According to DFT-PBEsol, Mn2AuIn (space group P4/mmm) has a density ρ of 10.80 g/cc, an average nearest-neighbor distance of 2.727 Å, an a-axis lattice constant of 3.339 Å, a cell length c of 5.812 Å and a mean distance between the indium site and the 10 closest atoms of 2.848 Å.
According to GFN1-xTB (tight binding), InB3N4 (space group R3m) (at a pressure of 3 GPa) (remark: doubtful: it relaxed to a cell whose proportions differ from the given one's by over 8%) has a cell volume per atom of 8.9 Å³ per atom.
According to DFT-PBEsol, Ruddlesden-Popper Ba2ZrO4 (remark: doubtful) has a mean distance between the zirconium site and the 6 closest atoms of 2.092 Å.
According to DFT-PBEsol, Ga2Al3N4As (space group Imm2) has a cell volume per atom of 12.7 Å³ per atom.
At the DFT-r2SCAN level, B2NP (space group R3m) shows a cell volume per atom of 8.8 Å³ per atom.
At the DFT-PBE level, CuSbTe2 (space group R3m) shows a D(E) averaged from about 0.2 eV below to about 0.2 eV above EF of 0.367 states/eV per atom and a ⟨vF⟩ of 3.623 10⁵ m/s.
At the GW (G0W0 from PBE) level, KLaTi2O6 (space group Fm-3m) shows a calculated energy gap of 3.15 eV.
According to PBE+U, MnCoV4O12 (space group C2) has a magnetic moment of 0.11 μB per atom.
At the PET-MAD-S 1.6+D3(BJ) (machine-learned potential) level, Si3N4 (space group Fd-3m) (keeping the Ge3N4 lattice) shows an isotropic shear modulus μ (Hill approximation) of 170.9 GPa, a VRH-averaged elastic modulus E of 361.4 GPa, a C11 of 273.9 GPa, a C12 of 67.20 GPa, a C44 of 239.3 GPa and a νH of 0.057. In the lab, unstrained Si3N4 (P63/m) shows a Poisson's ratio of 0.27 (ceramic, 298 K, hot-pressed with Y2O3 sintering aid). In the lab, unstrained Si3N4 (phase not stated) shows a shear modulus of 123 GPa (isotropic average). In the lab, unstrained Si3N4 (β, P63/m) shows a Young's modulus of 310 GPa (ceramic, isotropic polycrystal).
According to TPSS, Cr2HfTiN4 (space group P2/m) (+3.6% shear strain between [100] and [010]) (remark: doubtful) has a calculated energy gap of 0.00 eV.
At the DFT (LDA) level, MgO (space group P42/mnm) shows a calculated energy gap of 3.53 eV. In experiments on MgO (phase not stated), the band gap is 7.8 eV (bulk value, approximate).
At the LAK level, La4N2O3 (space group P-6m2) (at a pressure of 3 GPa) shows a calculated direct band gap of 0.431 eV.
At the DFT-PBE level, HfZr3O8 (space group C2/m) shows a calculated energy gap of 3.37 eV.
According to PET-OMat-S (machine-learned potential), Nb2HfO6 (space group P42/mnm) has a C44 of 75.33 GPa, a νH of 0.303, a vL (polycrystal) of 7.067 km s⁻¹, a transverse elastic wave velocity in the polycrystal of 3.757 km s⁻¹ and an elastic-constant Debye temperature TD of 538.8 K.
According to CHGNet 0.3.0+D3(BJ) (machine-learned potential), PbSiC2 (space group R3m) ((0001) in-plane biaxial strain of -3%) has a strain energy of 19.65 meV atom⁻¹ and an avg. in-plane stress (+ = tension) of -7.932 GPa.
At the SevenNet-0 (machine-learned potential) level, a sheet of BO2N (+0.5% uniaxial strain in its plane, at right angles to a shortest lattice vector) (remark: without LO-TO splitting) shows an ω_max(Γ) of 1041 cm-1.
According to revPBE, TaO2H (space group P4/mmm) has an electron effective mass m* of 0.50 m_0.
At the DFT (LDA) level, Ti2Nb2CN3 (space group I4/mmm) shows a calculated energy gap of 0.00 eV.
At the LDA (VWN) level, Ge2BiGaTe5 (space group P3m1) shows a D(E) averaged from about 0.2 eV below to about 0.2 eV above EF of 0.385 states/eV per atom.
At the DFT-PBEsol level, InGaN2 (space group P3m1) (-1% uniaxial strain along [11-20]) shows an a-axis lattice constant of 3.355 Å, a cell length c of 5.511 Å, a density ρ of 6.617 g/cc, an average nearest-neighbor distance of 1.990 Å, a shortest In–neighbor distance in the first coordination shell of 2.100 Å and a longest In–X distance (X = first-shell neighbor) of 2.169 Å.
At the DFT-PBE level, Li2TaNbO6 (space group R3) (+3% biaxial strain in the (0001) plane) shows a lattice strain Δd/d0 of the (0001) planes of -0.601 %.
According to DFT (LDA), TiN (space group P63/mmc) has a D(E) averaged from about 0.2 eV below to about 0.2 eV above EF of 0.353 states/eV per atom.
At the MACE-MPA-0 (machine-learned potential) level, Ca3Ce3CdPb (space group R-3m) shows an isotropic shear modulus μ (Hill approximation) of 18.66 GPa, a VRH-averaged elastic modulus E of 46.40 GPa, a C11 of 58.26 GPa, a C12 of 19.57 GPa, a C13 of 11.06 GPa and a C33 of 71.10 GPa.
According to DFT-r2SCAN, nisbite (NiSb2) ((010) in-plane biaxial strain of -0.8%) has a longest Sb–X distance (X = first-shell neighbor) of 2.878 Å and a lattice strain Δd/d0 of the (010) planes of 0.399 %.